Computed values

Formula & Symmetry & Functional & Remark & Formation energy [eV atom⁻¹] & experimental value \\
\hline
V2HfC2N & P3m1, trigonal & TPSS & doubtful: it includes the strain energy of another functional's geometry & -0.91 & - \\
BSi2P & I-42d & LDA & doubtful: it includes the strain energy of another functional's geometry & -0.19 & - \\
Ba2LaSbO6 & C2/m & r2SCAN+D3(BJ)-ATM & - & -2.91 & - \\
CdK2GeTe4 & I-4, tetragonal & HSE06 & - & -0.67 & - \\
NiMnTaTi & F-43m, cubic & r²SCAN & - & -0.16 & - \\
InHf2Ti & P4/mmm & PET-MAD-S 1.6 (machine-learned potential) & - & -0.14 & - \\
RbBa2AgBr6 & R3 & r²SCAN & - & -2.04 & - \\
MgY2O4 & Fd-3m & rSCAN & doubtful: it includes the strain energy of another functional's geometry & -3.46 & - \\
IrSb2 & Fm-3m & RPA@r2SCAN & - & -0.18 & - \\
SnSr2BaC & P4/mmm, tetragonal & HSE06 & - & 0.05 & - \\
Sc3Si5 & P-62m, hexagonal & MS0 & - & -0.45 & Sc3Si5 (AlB2 type, P6/mmm): formation enthalpy = -0.737 eV/atom (298 K) \\
AlGaCdSTe3 & P1, triclinic & LDA & doubtful: it includes the strain energy of another functional's geometry & -0.45 & - \\
Mg2Mn2Ti & I4/mmm & GGA-PBEsol & doubtful & 0.08 & - \\
GaIn4P2Sb3 & R3m, rhombohedral & GGA-PBEsol & - & -0.09 & - \\
AlY3N4 & R3m, rhombohedral & GGA-PBEsol & - & -1.34 & - \\
LaGa2Al2 & I4/mmm & LDA & doubtful: it includes the strain energy of another functional's geometry & -0.52 & - \\
ordered BaSe0.75Te0.25 & I4/mmm, tetragonal & mBEEF & doubtful: it includes the strain energy of another functional's geometry & -2.25 & - \\
ordered Cd0.25Mg0.75Te & Pmm2, orthorhombic & HSE06 & - & -0.93 & - \\
Mg3SrS4 & P4/mmm, tetragonal & r2SCAN+D3(BJ) & - & -1.84 & - \\
MoCoMn2O6 & R3, rhombohedral & GGA-PBEsol & - & -1.53 & - \\
TiMoNi & I4mm & HSE06 & doubtful: it includes the strain energy of another functional's geometry & -0.04 & - \\
Ni6CuNb & Cmmm, orthorhombic & HSE06 & - & 0.03 & - \\
SrHe2TiF6 & Fm-3m, cubic & r2SCAN+D3(BJ) & - & -3.13 & - \\
Ba2SrCa7Mg2 & I4mm & rev-vdW-DF2 & doubtful: it includes the strain energy of another functional's geometry & 0.00 & - \\
Zn2Hg2BeTe5 & R3m, rhombohedral & r2SCAN+D3(BJ)-ATM & doubtful: it includes the strain energy of another functional's geometry & -0.32 & - \\
BaAg2SiSe4 & I222 & r²SCAN & - & -0.93 & - \\
Zn3BeSTe3 & R3m, rhombohedral & optB88-vdW & - & -0.52 & - \\
GaB2NAs2 & P3m1, trigonal & HSE06 & doubtful: it includes the strain energy of another functional's geometry & -0.26 & - \\
Cu2In & C2/c & MS0 & - & 0.04 & Cu2In (η, P63/mmc): formation enthalpy = -24 kJ/mol \\
PtRh3Mo4 & Cmm2, orthorhombic & r²SCAN & - & -0.25 & - \\
Cd4SSe2Te & P-4m2, tetragonal & PET-MAD-S 1.6 (machine-learned potential) & - & -0.72 & - \\
InCuGeO4 & I-4, tetragonal & HSE06 & - & -1.29 & - \\